DFT results

compound	symmetry	system	theory	remark	result
NiSi(010) (clean surface, Pnma indexing, b = shortest axis)	-	C atom (bonded to 3 H and Si; one of 3 alike) of intact adsorbed SiMe3(OH), at a coverage of 0.89/nm²	r²SCAN ΔSCF on r²SCAN+rVV10 geometries	not checked against measurements; the thin slab distorts; the surface is metastable, as it has a lower form	initial-state part of the C 1s shift (relative to C bonded to 3 H and Si in gaseous SiMe3(OH), after adding the adsorbate-free surface's work function) 1.44 eV
ZrN (zirconium(III) nitride)	Fm-3m	diffusion of interstitial Br, host N pushed off its site and replaced by Br in the relaxed initial state	r²SCAN+rVV10 + harmonic transition-state theory on rescaled r²SCAN geometries and vibrations	not checked against measurements; the small cell strains the interstitial, raising its energy; the small cell strains the saddle, raising its energy; most of the impurity would be trapped at vacancies, so a measured diffusivity would be lower	log10 of the diffusivity in m²/s (100 °C) -46.0; log10 of the diffusivity in m²/s (400 °C) -28.7; log10 of the diffusivity in m²/s (800 °C) -20.7; activation energy of diffusion (Arrhenius slope at 400 °C) 2.87 eV; log10 of the diffusion prefactor D0 in m²/s (400 °C) -7.2
InAs (indium monoarsenide)	F-43m	relaxed [111] tensile loading at a fixed hydrostatic pressure of 4 GPa, with the pressurized crystal as the stress and strain reference	DFT-r2SCAN	-	stiffness of the softest long-wavelength acoustic wave (at 17.5% tensile strain) 7.9 GPa
ferroelectric orthorhombic hafnium(IV) oxide	-	H_i-Ta_Hf complex, charge -1, C1 symmetry, local vibrational mode: the highest of 3, mainly a stretch of Ta-H	DFT-r2SCAN	-	harmonic wavenumber 1693 cm-1; harmonic wavenumber (D in place of the defect's H) 1206 cm-1